r2SCAN+rVV10 predicts that K3Pb2PaS6 (C2/m) has a lattice vibrational free energy at 50 K of 27 meV per atom, a lattice vibrational free energy at 100 K of 22 meV per atom, a lattice vibrational free energy at 200 K of -1 meV per atom, a lattice vibrational free energy at 298 K of -35 meV per atom, a lattice vibrational free energy at 600 K of -182 meV per atom and a lattice vibrational free energy at 1000 K of -437 meV per atom.